At the DFT-HSE06 level, tetragonal Pd<sub>6</sub>MnMg (No. 107) shows a N(E) within ~0.2 eV of E<sub>F</sub> of 0.443 states/eV per atom, a spin polarization near the Fermi level of -54.63 % and a largest local magnetic moment (spin contribution) of 4.425 μ_B.
At the DFT-PBEsol level, a cubic MoVNb<sub>2</sub>(110) slab (No. 216) (8.9 Å thin film) shows a N(E) within ~0.2 eV of E<sub>F</sub> of 1.090 states/eV per atom.
According to DFT-PBEsol, an orthorhombic InCuAg<sub>4</sub>(010) slab (No. 38) (7.4 Å thin film) has a N(E) within ~0.2 eV of E<sub>F</sub> of 0.343 states/eV per atom.
At the DFT-PBEsol level, a tetragonal UAsS(100) slab (No. 139) (3.8 Å thin film) shows a N(E) within ~0.2 eV of E<sub>F</sub> of 2.168 states/eV per atom, a spin polarization near the Fermi level of 84.82 % and a largest local magnetic moment (spin contribution) of 1.726 μ_B.
At the DFT-r2SCAN level, a rock-salt ZrN(110) slab (No. 225) (9.7 Å thin film) shows a N(E) within ~0.2 eV of E<sub>F</sub> of 0.378 states/eV per atom.
At the DFT-HSE06 level, the (10-10) surface of LaIr2PdAl4 (R-3m) (4.9 Å film) (remark: doubtful) shows a N(E) within ~0.2 eV of E<sub>F</sub> of 0.356 states/eV per atom.
According to HLE17, the (100) surface of TiAgAl2 (I-4m2) (7.8 Å film) has a N(E) within ~0.2 eV of E<sub>F</sub> of 1.032 states/eV per atom.
At the DFT-PBEsol level, a (110)-cut slab of GaCuIrV (slab thickness of about 10 Å) shows a N(E) within ~0.2 eV of E<sub>F</sub> of 0.608 states/eV per atom, a spin polarization near the Fermi level of -2.48 % and a largest local magnetic moment (spin contribution) of 1.238 μ_B.
At the HSE03+SOC level, an orthorhombic SnCa<sub>2</sub>Ba(001) slab (No. 63) (9.0 Å thin film) shows a N(E) within ~0.2 eV of E<sub>F</sub> of 1.028 states/eV per atom.
According to DFT (LDA), a hexagonal ordered Ti<sub>2</sub>Ga<sub>0.5</sub>Al<sub>0.5</sub>N(11-20) slab (No. 187) (4.5 Å thin film) has a N(E) within ~0.2 eV of E<sub>F</sub> of 0.593 states/eV per atom.
According to N12, a rhombohedral PtKF<sub>6</sub>(11-20) slab (No. 148) (11.2 Å thin film) has a N(E) within ~0.2 eV of E<sub>F</sub> of 1.467 states/eV per atom.
At the DFT-HSE06 level, a monoclinic AlCuCo(100) slab (No. 11) (15.4 Å thin film) shows a N(E) within ~0.2 eV of E<sub>F</sub> of 0.274 states/eV per atom, a spin polarization near the Fermi level of -11.55 % and a largest local magnetic moment (spin contribution) of 1.956 μ_B.
According to DFT-HSE06, a monoclinic Y<sub>5</sub>LaAs<sub>6</sub>(010) slab (No. 12) (18.5 Å thin film) has a N(E) within ~0.2 eV of E<sub>F</sub> of 0.131 states/eV per atom.
At the r2SCAN+D3(BJ) level, the (100) surface of CaRh2GeP (I4mm) (6.0 Å film) (remark: doubtful) shows a N(E) within ~0.2 eV of E<sub>F</sub> of 0.473 states/eV per atom.
At the DFT-PBEsol level, the (100) surface of CoGa2 (I4/mmm) (5.9 Å film) shows a N(E) within ~0.2 eV of E<sub>F</sub> of 0.649 states/eV per atom.
At the optB88-vdW level, a rhombohedral Sn<sub>2</sub>Ir<sub>3</sub>Ti<sub>2</sub>(11-20) slab (No. 160) (8.8 Å thin film) shows a N(E) within ~0.2 eV of E<sub>F</sub> of 0.534 states/eV per atom.